First-principles data

We ran r2SCAN+rVV10 on monoclinic C18H16N2PtS2 (space group Cc) and found that its nearest-neighbour bond length d(H–C) is 1.08 Å, its nearest-neighbour bond length d(N–C) is 1.32 Å, its shortest C–C distance is 1.36 Å, its nearest-neighbour bond length d(C–S) is 1.72 Å and its nearest-neighbour bond length d(Pt–C) is 1.99 Å.
When tetragonal Ru3CrNb4 (space group P4/mmm) is calculated with r²SCAN, the nearest-neighbour bond length d(Nb–Cr) is 2.66 Å and the nearest-neighbour bond length d(Nb–Ru) is 2.73 Å.
When Y3RuN (space group Cmcm) is calculated with r²SCAN, the nearest-neighbour bond length d(Y–N) is 2.40 Å and the nearest-neighbour bond length d(Y–Ru) is 2.81 Å.
We ran r2SCAN+rVV10 on InSb2S4I (space group C2/m) and found that its nearest-neighbour bond length d(Sb–S) is 2.59 Å, its nearest-neighbour bond length d(In–S) is 2.61 Å and its nearest-neighbour bond length d(Sb–I) is 3.38 Å.
When monoclinic BiCe2Tl3Se6 (space group C2/m) is calculated with r2SCAN+rVV10, the nearest-neighbour bond length d(Bi–Se) is 2.96 Å, the nearest-neighbour bond length d(Ce–Se) is 2.98 Å and the nearest-neighbour bond length d(Tl–Se) is 3.30 Å.
We ran r²SCAN on monoclinic CoSc2GeSi (space group C2/m) and found that its nearest-neighbour bond length d(Co–Si) is 2.26 Å, its nearest-neighbour bond length d(Co–Ge) is 2.47 Å, its nearest-neighbour bond length d(Sc–Si) is 2.71 Å and its nearest-neighbour bond length d(Sc–Ge) is 2.73 Å.
When triclinic C20H14I2N4O2 (space group P-1) is calculated with r2SCAN+rVV10, the nearest-neighbour bond length d(H–N) is 1.02 Å, the nearest-neighbour bond length d(C–H) is 1.08 Å, the shortest C–C distance is 1.23 Å, the nearest-neighbour bond length d(C–O) is 1.24 Å, the nearest-neighbour bond length d(C–N) is 1.33 Å and the nearest-neighbour bond length d(C–I) is 1.99 Å.
We ran r2SCAN+U on LiAgMnCl6 (space group P-31c) and found that its nearest-neighbour bond length d(Mn–Cl) is 2.33 Å, its nearest-neighbour bond length d(Li–Cl) is 2.52 Å and its nearest-neighbour bond length d(Ag–Cl) is 2.68 Å.
We ran r²SCAN on BaAu2Ge2 (space group P4/nmm) and found that its nearest-neighbour bond length d(Au–Ge) is 2.66 Å and its nearest-neighbour bond length d(Ba–Au) is 3.52 Å.
We ran r2SCAN+rVV10 on monoclinic InTlK2Cl4 (space group P2/m) and found that its nearest-neighbour bond length d(K–Cl) is 3.10 Å, its nearest-neighbour bond length d(In–Cl) is 3.19 Å and its nearest-neighbour bond length d(Tl–Cl) is 3.20 Å.
We ran r2SCAN+rVV10 on SrCa3Te4 (space group Cmmm) and found that its nearest-neighbour bond length d(Ca–Te) is 3.16 Å and its nearest-neighbour bond length d(Sr–Te) is 3.27 Å.
When monoclinic NbCeO4I (space group C2/m) is calculated with r²SCAN, the nearest-neighbour bond length d(Nb–O) is 1.83 Å, the nearest-neighbour bond length d(Ce–O) is 2.20 Å and the shortest I–I distance is 3.31 Å.
We ran r²SCAN on orthorhombic Ba3Ge5 (space group Cmcm) and found that its shortest Ge–Ge distance is 2.61 Å and its nearest-neighbour bond length d(Ba–Ge) is 3.38 Å.
We ran r2SCAN+rVV10 on K2Ag2TiS4 (space group P42/mcm) and found that its nearest-neighbour bond length d(Ti–S) is 2.30 Å, its nearest-neighbour bond length d(Ag–S) is 2.52 Å and its nearest-neighbour bond length d(K–S) is 3.35 Å.
We ran r2SCAN+rVV10 on In4SnTe3 (space group I4/mcm) and found that its nearest-neighbour bond length d(In–Te) is 3.13 Å and its nearest-neighbour bond length d(Sn–Te) is 3.16 Å.
We ran r²SCAN on hexagonal Zr5CSb3 (space group P63/mcm) and found that its nearest-neighbour bond length d(Zr–C) is 2.36 Å, its shortest Zr–Zr distance is 2.94 Å and its nearest-neighbour bond length d(Zr–Sb) is 2.95 Å.
We ran r²SCAN on HfNiPb (space group F-43m) and found that its nearest-neighbour bond length d(Hf–Ni) is 2.67 Å and its nearest-neighbour bond length d(Ni–Pb) is 2.67 Å.
When CsLuFeS3 (space group Cmcm) is calculated with r2SCAN+rVV10, the nearest-neighbour bond length d(Fe–S) is 2.30 Å, the nearest-neighbour bond length d(Lu–S) is 2.68 Å and the nearest-neighbour bond length d(Cs–S) is 3.49 Å.
When hexagonal CuEr3GeS7 (space group P63) is calculated with r²SCAN, the nearest-neighbour bond length d(Ge–S) is 2.20 Å, the nearest-neighbour bond length d(Cu–S) is 2.21 Å and the nearest-neighbour bond length d(Er–S) is 2.70 Å.
When monoclinic VTaInO6 (space group C2/c) is calculated with r2SCAN+U, the nearest-neighbour bond length d(V–O) is 1.87 Å, the nearest-neighbour bond length d(Ta–O) is 1.96 Å and the nearest-neighbour bond length d(In–O) is 2.17 Å.
When hexagonal Zn2Rh3La (space group P6/mmm) is calculated with r²SCAN, the nearest-neighbour bond length d(Rh–Zn) is 2.53 Å and the nearest-neighbour bond length d(La–Zn) is 3.17 Å.
When monoclinic NpSr2Rb2S6 (space group C2/m) is calculated with r2SCAN+rVV10, the nearest-neighbour bond length d(Np–S) is 2.56 Å, the nearest-neighbour bond length d(Sr–S) is 2.96 Å and the nearest-neighbour bond length d(Rb–S) is 3.30 Å.
We ran r2SCAN+rVV10 on monoclinic PuLa2Li3Se6 (space group C2/m) and found that its nearest-neighbour bond length d(Li–Se) is 2.82 Å, its nearest-neighbour bond length d(Pu–Se) is 2.92 Å and its nearest-neighbour bond length d(La–Se) is 2.99 Å.
When Ag2Cu3F10 (space group C2/m) is calculated with r²SCAN, the nearest-neighbour bond length d(Cu–F) is 1.82 Å and the nearest-neighbour bond length d(Ag–F) is 2.32 Å.